Relaxed structures from a DFT study of the aqueous cleavage of the Ge-O bond of Ge(OGeH3)2(OH)-OGeH3 (a cluster model of GeO2) by acid hydrolysis with H3O⁺; 3 further explicit waters

They can include metastable forms and fragments. Learned potentials proposed many of the starting structures.

The reactants' complex (4 Ge, 19 H and 8 O atoms, charge +1, singlet), relaxed in B3LYP-D4 in a continuum of water:
31
pbc="F F F"
O 0.298 -1.738 -2.539
Ge 0.112 -0.76 -1.064
O 1.107 0.673 -1.287
Ge 0.883 2.036 -2.504
O 0.662 -1.63 0.371
Ge 2.345 -2.284 0.721
O -1.564 -0.275 -0.8
Ge -3.027 -1.355 -0.527
O -0.154 1.648 2.226
O -1.767 2.196 0.313
O -0.632 -0.837 2.621
O 2.13 1.589 1.062
H -0.258 -2.535 -2.526
H -0.205 1.579 -3.483
H 0.468 3.254 -1.67
H 2.262 2.196 -3.155
H 2.916 -1.368 1.812
H 3.132 -2.212 -0.594
H 2.102 -3.717 1.21
H -3.264 -1.37 0.989
H -2.659 -2.736 -1.087
H -4.15 -0.658 -1.303
H -0.8 1.928 1.474
H 0.788 1.641 1.808
H -0.378 0.664 2.435
H -1.384 2.846 -0.298
H -1.737 1.332 -0.173
H -0.204 -1.21 1.808
H -1.577 -1.031 2.523
H 1.853 1.225 0.183
H 2.7 0.908 1.452

The products' complex (4 Ge, 19 H and 8 O atoms, charge +1, singlet), relaxed in B3LYP-D4 in a continuum of water:
31
pbc="F F F"
O 2.422 -0.936 -2.128
Ge 1.237 -0.348 -0.941
O -0.349 -0.826 -1.526
Ge -1.204 -0.435 -3.111
O 1.286 1.398 -0.717
Ge 2.62 2.47 -0.036
O -2.064 -1.354 0.502
Ge -1.596 -2.858 1.451
O 0.578 0.525 2.714
O -1.738 0.871 1.649
O 1.518 -1.044 0.676
O -1.188 2.452 -0.3
H 3.335 -0.709 -1.887
H -0.198 -0.711 -4.235
H -1.621 1.04 -3.033
H -2.391 -1.401 -3.094
H 3.518 1.573 0.825
H 3.348 3.052 -1.255
H 1.853 3.523 0.769
H -2.885 -3.68 1.571
H -0.505 -3.565 0.636
H -1.092 -2.358 2.812
H -0.288 2.112 -0.535
H 0.549 0.046 3.556
H -1.462 -1.219 -0.273
H -1.921 -0.055 1.204
H -0.839 0.763 2.132
H 0.972 -0.104 2.062
H 1.415 -2.01 0.711
H -1.57 1.528 0.876
H -1.741 2.259 -1.074

An intermediate (4 Ge, 19 H and 8 O atoms, charge +1, singlet), relaxed in B3LYP-D4 in a continuum of water:
31
pbc="F F F"
O -1.343 0.802 1.583
Ge -0.293 -0.329 0.686
O 1.098 0.29 -0.232
Ge 1.603 -0.279 -1.903
O -0.548 -2.058 0.855
Ge 0.683 -3.377 1.139
O -1.458 -0.276 -0.886
Ge -2.438 -1.652 -1.672
O 0.706 2.967 -0.048
O 0.938 -0.251 2.317
O 1.662 2.249 2.525
O -1.551 2.218 -1.608
H -2.14 1.01 1.07
H 1.184 -1.747 -2.034
H 3.124 -0.083 -1.891
H 0.897 0.633 -2.915
H 0.107 -4.575 0.375
H 0.737 -3.612 2.656
H 2.027 -2.897 0.572
H -3.135 -0.933 -2.83
H -3.39 -2.143 -0.58
H -1.4 -2.684 -2.111
H 1.297 2.659 1.708
H 0.995 2.035 -0.211
H 1.34 3.525 -0.523
H 0.509 -0.539 3.141
H -1.551 0.662 -1.268
H 1.246 0.707 2.469
H 1.225 2.707 3.26
H -1.336 2.374 -2.541
H -0.794 2.599 -1.104

An intermediate (4 Ge, 19 H and 8 O atoms, charge +1, singlet), relaxed in B3LYP-D4 in a continuum of water:
31
pbc="F F F"
O -1.609 0.879 1.345
Ge -0.102 0.054 0.871
O 0.816 0.584 -0.56
Ge 1.54 -0.527 -1.83
O -1.09 -1.283 -0.172
Ge -1.233 -3.119 0.102
O 0.563 -1.181 1.927
Ge 2.299 -1.682 2.191
O -0.012 3.77 0.741
O -0.908 2.43 -1.575
O 0.765 1.578 1.921
O -2.428 0.065 -1.946
H -2.382 0.414 0.986
H 1.968 -1.816 -1.12
H 0.462 -0.764 -2.896
H 2.725 0.289 -2.363
H 0.192 -3.654 -0.024
H -2.166 -3.547 -1.034
H -1.84 -3.274 1.498
H 2.424 -1.841 3.712
H 2.476 -3.009 1.441
H 3.191 -0.563 1.632
H -0.433 3.433 -0.083
H -0.72 4.221 1.227
H -1.64 -0.865 -0.917
H -0.636 2.866 -2.397
H -0.17 1.815 -1.341
H 0.496 2.472 1.515
H 1.737 1.548 1.909
H -1.98 0.942 -1.902
H -2.305 -0.236 -2.859

An intermediate (4 Ge, 19 H and 8 O atoms, charge +1, singlet), relaxed in B3LYP-D4 in a continuum of water:
31
pbc="F F F"
O 2.487 0.123 0.273
Ge 0.703 -0.05 0.334
O -0.356 1.367 0.512
Ge -0.143 3.029 -0.234
O 0.973 0.546 -1.702
Ge 2.518 0.975 -2.651
O -0.053 -1.537 -0.293
Ge 0.308 -2.436 -1.848
O -2.676 1.217 1.902
O -2.101 -2.653 1.087
O 0.585 -0.497 2.145
O -1.768 -0.932 2.954
H 2.871 0.008 1.156
H -0.948 3.922 0.72
H 1.355 3.354 -0.236
H -0.747 2.991 -1.645
H 1.977 1.304 -4.047
H 3.382 -0.284 -2.609
H 3.125 2.178 -1.93
H -0.26 -3.832 -1.555
H 1.828 -2.445 -2.05
H -0.442 -1.734 -2.988
H -2.031 -1.657 2.277
H -2.241 -0.078 2.64
H -1.84 1.332 1.377
H -1.373 -2.265 0.533
H -2.911 -2.543 0.564
H -0.771 -0.749 2.7
H 1.11 -1.287 2.35
H 0.161 0.645 -2.224
H -2.723 1.987 2.489

An intermediate (4 Ge, 19 H and 8 O atoms, charge +1, singlet), relaxed in B3LYP-D4 in a continuum of water:
31
pbc="F F F"
O -1.169 1.586 0.3
Ge -0.041 0.321 0.887
O -0.134 -1.226 0.004
Ge 0.891 -2.709 0.341
O 1.423 1.052 0.073
Ge 3.091 1.297 0.777
O -1.813 -0.502 1.909
Ge -2.95 -1.763 1.146
O 1.035 1.339 -2.389
O -0.851 3.045 -1.984
O 0.657 0.363 2.53
O -0.36 -0.802 -2.68
H -2.09 1.38 0.527
H 0.311 -3.753 -0.618
H 2.344 -2.335 0.016
H 0.693 -3.066 1.82
H 3.916 1.744 -0.438
H 2.989 2.389 1.851
H 3.567 -0.046 1.347
H -3.196 -1.302 -0.293
H -2.199 -3.09 1.254
H -4.203 -1.696 2.028
H 0.519 0.484 -2.621
H -0.337 -1.044 -1.719
H 1.28 1.218 -1.375
H -0.557 3.949 -1.788
H -1.032 2.625 -1.107
H -2.265 0.088 2.536
H 0.082 -0.086 3.17
H 0.065 -1.54 -3.144
H 0.335 2.081 -2.364

An intermediate (4 Ge, 19 H and 8 O atoms, charge +1, singlet), relaxed in B3LYP-D4 in a continuum of water:
31
pbc="F F F"
O -1.162 1.715 0.407
Ge -0.104 0.286 0.562
O 0.061 -0.743 -0.88
Ge 1.525 -1.711 -1.401
O 1.411 1.417 0.084
Ge 3.125 1.476 0.818
O -1.622 -0.863 1.096
Ge -2.214 -2.385 0.196
O 1.128 2.41 -2.282
O -2.963 -0.154 3.219
O 0.772 -0.067 2.077
O -0.804 0.662 -3.085
H -2.093 1.465 0.514
H 2.515 -0.728 -2.04
H 2.092 -2.385 -0.144
H 0.94 -2.708 -2.408
H 2.947 2.119 2.193
H 3.615 0.029 0.857
H 3.871 2.356 -0.19
H -2.687 -1.908 -1.177
H -1.02 -3.339 0.162
H -3.354 -2.861 1.105
H 0.418 1.835 -2.669
H 1.91 2.262 -2.836
H 1.34 1.82 -0.852
H -2.875 0.802 3.366
H -2.615 -0.561 4.029
H -2.139 -0.602 1.924
H 0.309 -0.733 2.608
H -1.701 1.004 -2.953
H -0.626 0.091 -2.3
